DFT results

Mg2Pb4S3Se3 [Cm] by GLLB-SC -> calculated smallest direct gap 1.345 eV
Hg3Zn4S7 [I-4m2] by HSE06 -> calculated smallest direct gap 1.752 eV
Sn4Te5 [I4/m, tetragonal] by r2SCAN -> bulk modulus 35 GPa
LaPt4Pd [F-43m, cubic] by HSE06 (remark: without LO-TO splitting) -> top optical phonon 235 cm⁻¹
ZrAu5P [P4/mmm, tetragonal] by WC -> density of states within about 0.2 eV of the Fermi level 0.583 states/eV per atom
Heusler MnCu2Sb by PBEsol -> net moment 0.95 μB per atom
TaMoRu2Au2 [Amm2] by r²SCAN+SOC -> calculated band gap 0.00 eV
Al3Ga2Sb2As3 [Cm, monoclinic], +0.5% biaxial strain in the (001) plane by PET-OMAD-S (machine-learned potential) -> lowest optical phonon at the zone centre (negative if imaginary) 52.66 cm⁻¹
Li5NBr2 [Immm] by PET-OMAD-S (machine-learned potential) -> mean lattice thermal conductivity at 300 K 1.901 W/(m K), mean lattice thermal conductivity at 300 K with a single isotope of each element 1.914 W/(m K)
Cs2H2FI3 [Fmm2, orthorhombic] by optB88-vdW -> lowest optical phonon at the zone centre (negative if imaginary) -38.79 cm⁻¹
ZrSe [P63/mmc, hexagonal] by PBEsol -> resistivity at 300 K 27.8 μΩ cm
Ti2Mg [I4/mmm] by MS0 -> energy of formation 0.04 eV per atom